Crystal & System & Theory & Remark & Initial-state contribution to the Ga 1s binding energy shift from the average over Ga atoms in the defect-free film [eV] & Initial-state Ga 1s core-level binding energy shift relative to the same atom in the defect-free structure [eV] \\
\hline
amorphous InGaZnO4 of low density (4.75 g/cm³) & Ga atom (neighbours O at 1.85, 1.91 and 1.96 Å; H at 1.54 Å; nearest metal Zn at 3.19 Å; 1.54 Å from the defect) at interstitial H (charge -1; as H on metal; nearest metals Ga at 1.5 Å, Ga at 3.6 Å, Ga at 3.6 Å and Zn at 3.9 Å) & r2SCAN & not checked against measurements; a learned potential made the glass; usually not the lowest form at this charge; without the cell's charged background, about 0.2 eV higher per unit of positive charge; with the core hole its sign may differ & -0.09 & -0.48 \\
amorphous In-Ga oxide (In:Ga = 1:5) & Ga atom (bonded to 4 O; to 5 O without the defect; 3.46 Å from the defect) at an O vacancy holding two H (charge 0; as two H on metals; the missing O was bonded to 1 In and 3 Ga; nearest metals Ga at 2.1 Å, Ga at 2.1 Å, In at 2.3 Å, Ga at 2.8 Å and In at 3.5 Å) & r2SCAN & not checked against measurements; a learned potential made the glass; with the core hole its sign may differ & 0.09 & -0.04 \\
Ga2O3 in the amorphous state & Ga atom (bonded to 5 O; 3.25 Å from the defect) at an O vacancy (charge 0; the missing O was bonded to 3 Ga; nearest metals Ga at 1.5 Å, Ga at 1.7 Å, Ga at 2.2 Å, Ga at 3.3 Å and Ga at 3.5 Å) & r2SCAN & not checked against measurements; a learned potential made the glass; with the core hole its sign may differ & 0.18 & 0.10 \\
a-In-Ga-O (cation ratio In:Ga = 1:1) & Ga atom (bonded to 4 O; 3.69 Å from the defect) at an O vacancy holding one H (charge +1; as H on metal; the missing O was bonded to 3 In; nearest metals In at 2.0 Å, In at 2.1 Å, In at 2.5 Å, Ga at 3.2 Å and In at 3.5 Å) & r2SCAN & not checked against measurements; a learned potential made the glass; without the cell's charged background, about 0.2 eV higher per unit of positive charge; with the core hole its sign may differ & 0.10 & 0.26 \\
amorphous In-Ga-Zn oxide (In:Ga:Zn = 1:2:1) & Ga atom (neighbours O at 1.81, 1.82 and 1.90 Å; H at 1.61 Å; nearest metal Zn at 2.77 Å; 1.61 Å from the defect) at an O vacancy holding one H (charge +1; as H on metal; the missing O was bonded to 1 In, 2 Ga and 1 Zn; nearest metals Ga at 1.8 Å, Ga at 2.1 Å, In at 2.2 Å, Zn at 2.4 Å and Zn at 3.6 Å) & r2SCAN & not checked against measurements; a learned potential made the glass; without the cell's charged background, about 0.2 eV higher per unit of positive charge; with the core hole its sign may differ & 0.26 & 0.33 \\
In-Ga-Zn oxide (amorphous, 4:1:1 metal atomic ratio) & Ga atom (with a share of the trapped electrons; neighbours O at 1.85, 1.87 and 1.90 Å; nearest metal In at 2.79 Å; 1.66 Å from the defect) at an O vacancy holding one H (charge -1; as H on metal; the missing O was bonded to 4 In; nearest metals Ga at 1.7 Å, In at 1.7 Å, In at 1.8 Å, In at 3.2 Å and Zn at 3.6 Å) & r2SCAN & not checked against measurements; a learned potential made the glass; it may ionize in a larger cell; metals trap two of the electrons, and in HSE06 such forms are almost never as stable as charge +1; without the cell's charged background, about 0.2 eV higher per unit of positive charge; with the core hole its sign may differ & 0.08 & 0.39 \\
amorphous In-Ga-Zn oxide (In:Ga:Zn = 1:3:2) & Ga atom (bonded to 4 O; 3.80 Å from the defect) at an O vacancy holding one H (charge -1; as H on metal; the missing O was bonded to 1 Ga and 3 Zn; nearest metals Ga at 1.6 Å, Zn at 1.6 Å, Ga at 2.0 Å, Ga at 3.2 Å and Ga at 3.3 Å) & r2SCAN & not checked against measurements; a learned potential made the glass; it may ionize in a larger cell; metals trap two of the electrons, and in HSE06 such forms are almost never as stable as charge +1; without the cell's charged background, about 0.2 eV higher per unit of positive charge; with the core hole its sign may differ & 0.05 & -0.03 \\